{"compound": "In-Ga-Zn oxide (amorphous, 1:1:2 metal atomic ratio)", "system": "O atom (bonded to 1 In and 2 Zn; 2.99 Å from the defect) at interstitial H (charge +1; as a hydroxyl; nearest metals Zn at 2.2 Å, Zn at 2.5 Å, In at 2.6 Å, In at 2.8 Å and In at 2.8 Å)", "method": "r2SCAN", "remark": "such values missed their lab check; a learned potential made the glass", "C_Q(¹⁷O) [MHz]": 6.03, "quadrupole asymmetry parameter η": 0.46}
{"compound": "amorphous-phase InGaZnO4", "system": "O atom (bonded to 2 In and 2 Ga; 2.95 Å from the defect) at an O vacancy (charge +2; the missing O was bonded to 2 In, 1 Ga and 1 Zn; nearest metals Ga at 2.2 Å, Zn at 2.4 Å, In at 2.4 Å, In at 3.0 Å and Zn at 3.4 Å)", "method": "LAK on r2SCAN geometries", "remark": "such values missed their lab check; a learned potential made the glass; the sign means little, as η is near 1", "C_Q(¹⁷O) [MHz]": -3.54}
{"compound": "In-Ga-Zn oxide (amorphous, 1:3:2 metal atomic ratio)", "system": "O atom (bonded to 1 In and 2 Ga; 3.41 Å from the defect) at an O vacancy holding one H (charge +1; as H on metal; the missing O was bonded to 2 In, 1 Ga and 1 Zn; nearest metals Ga at 1.7 Å, In at 2.1 Å, In at 2.6 Å, Zn at 2.6 Å and Ga at 3.7 Å)", "method": "r2SCAN", "remark": "such values missed their lab check; a learned potential made the glass", "C_Q(¹⁷O) [MHz]": 5.03, "quadrupole asymmetry parameter η": 0.69}
{"compound": "a-InGaO (In:Ga = 3:1)", "system": "O atom (bonded to 3 In and 1 Ga; 2.99 Å from the defect) at an O vacancy (charge +2; the missing O was bonded to 3 In and 1 Ga; nearest metals In at 2.2 Å, Ga at 2.3 Å, In at 2.3 Å, In at 2.8 Å and Ga at 3.1 Å)", "method": "r2SCAN", "remark": "such values missed their lab check; a learned potential made the glass", "C_Q(¹⁷O) [MHz]": 2.92, "quadrupole asymmetry parameter η": 0.61}
{"compound": "In-Ga-Zn oxide (amorphous, 4:2:3 metal atomic ratio)", "system": "O atom (bonded to 2 In and 1 Ga; 3.27 Å from the defect) at an O vacancy (charge +2; the missing O was bonded to 2 In and 1 Ga; nearest metals In at 2.3 Å, In at 2.3 Å, Ga at 2.4 Å, Zn at 2.6 Å and Zn at 3.4 Å)", "method": "r2SCAN", "remark": "such values missed their lab check; a learned potential made the glass", "C_Q(¹⁷O) [MHz]": 5.49, "quadrupole asymmetry parameter η": 0.34}
{"compound": "amorphous-phase Ga2O3", "system": "O atom (bonded to 3 Ga; 3.99 Å from the defect) at interstitial H (charge -1; as a hydroxyl; nearest metals Ga at 2.6 Å, Ga at 2.6 Å, Ga at 2.8 Å, Ga at 2.9 Å and Ga at 3.1 Å)", "method": "r2SCAN", "remark": "such values missed their lab check; a learned potential made the glass; metals trap two of the electrons, and in HSE06 such forms are almost never as stable as charge +1; includes a lasting rearrangement of the glass", "C_Q(¹⁷O) [MHz]": 4.82, "quadrupole asymmetry parameter η": 0.33}
{"compound": "amorphous In-Ga-Zn oxide (In:Ga:Zn = 1:2:1)", "system": "O atom (bonded to 3 In and 1 Zn; 3.91 Å from the defect) at interstitial H (charge -1; as H on metal; nearest metals In at 1.8 Å, Ga at 2.2 Å, Ga at 2.7 Å, Zn at 3.1 Å and In at 3.1 Å)", "method": "LAK on r2SCAN geometries", "remark": "such values missed their lab check; a learned potential made the glass; usually not the lowest form at this charge", "C_Q(¹⁷O) [MHz]": 2.10}
{"compound": "amorphous In-Ga oxide (In:Ga = 2:1)", "system": "O atom (bonded to 2 In and 2 Ga at 1.86 to 2.49 Å), defect-free, quenched sample 1", "method": "r2SCAN with semicore states", "remark": "such values missed their lab check; a learned potential made the glass; the sign means little, as η is near 1", "C_Q(¹⁷O) [MHz]": 4.06}